Calculated properties

formula & symmetry & case & method & remark & result \\
\hline
PbS & Cmcm & electrons as charge carriers & r2SCAN with spin–orbit coupling & The undoped crystal's own electrons and holes change the coefficient by 10 μV/K or more up to 10¹⁸ per cm³ at 900 K, and the second set's often at heavier doping and lower temperature too. Those values hang on the gap, and on giving electrons and holes the same relaxation time. r2SCAN usually makes a gap too narrow. HSE06 gives these bands a gap of 1.29 eV & Seebeck coefficient at 600 K (doping 1e+18 per cm³) -630 μV/K; Seebeck coefficient at 600 K (doping 1e+19 per cm³) -433 μV/K; Seebeck coefficient at 600 K (doping 1e+20 per cm³) -244 μV/K; Seebeck coefficient at 600 K (doping 1e+21 per cm³) -89 μV/K \\
YScW₂N₆ & C2/c & - & DFT-r2SCAN & - & rms displacement at 298 K (W, a) 0.058 Å; rms displacement at 298 K (W, b) 0.068 Å; rms displacement at 298 K (W, c) 0.060 Å; rms displacement at 298 K (N, a) 0.085 Å; rms displacement at 298 K (N, b) 0.091 Å; rms displacement at 298 K (N, c) 0.082 Å \\
half-Heusler VRuSb & - & - & DFT-r2SCAN & - & static dielectric constant 49 \\
Co2FeF8 & Fmm2 & - & r2SCAN+U & has imaginary modes & most imaginary phonon frequency -53 cm-1; highest phonon frequency 616 cm-1; highest longitudinal phonon frequency at gamma 616 cm-1 \\